Simulation summary

1. GaBSi4As2 in I-4, at the lattice parameters of GaBSi4P2: r²SCAN computed smallest direct gap 0.160 eV
2. Zn5MgS4Se2 in P3m1, under an applied pressure of 2 GPa: DD-r2SCANH computed smallest direct gap 3.296 eV
3. C4H20Cl6Ir2O6 in P-1: HSE06+D3 computed smallest direct gap 3.780 eV
4. RbCdSbCl6 in P312, +2.4% biaxial strain in the (0001) plane: ωB97X computed smallest direct gap 8.729 eV
5. AgCu3Ge2S4Se2 in P1: GGA-PBEsol computed smallest direct gap 0.175 eV
6. MgCs2ClI3 in Immm: BEEF-vdW computed smallest direct gap 3.123 eV
7. MgPdCs2Br6 in I4/mmm: HSE computed smallest direct gap 2.185 eV, median energy of the optical transitions 8.671 eV
8. LaLuAl2O6 in P-3m1, at 10 GPa: GGA-PBEsol computed smallest direct gap 3.841 eV